Computed values

The Mg-Mg pair (Mg(Al)–Mg(Al)) in theta-alumina (charge +1, spin 3/2, on the Al site with 4 O at a mean 1.77 Å and the Al site with 6 O at a mean 1.93 Å, about C1 symmetry, nucleus: Al with 6 O at 1.88 to 1.93 Å, 1.88 Å from the atom with the most spin) was studied in DD-PBE0 on HSE06 geometries, where its ²⁷Al quadrupolar coupling constant equals 2.06 MHz and its net unpaired spin inside the atomic Voronoi polyhedron equals -0.006 electrons.
C on N's site next to O on N's site in wurtzite AlN (P63mc) (charge +1, spin 1/2, about C1 symmetry, nucleus: Al with 2 N at 1.86 to 1.87 Å, 1 C at 1.91 Å and 1 O at 1.96 Å, 1.91 Å from the atom with the most spin) was studied in r²SCAN on HSE06 geometries, where its ²⁷Al quadrupolar coupling constant equals 15.5 MHz and its net unpaired spin inside the atomic Voronoi polyhedron equals 0.000 electrons.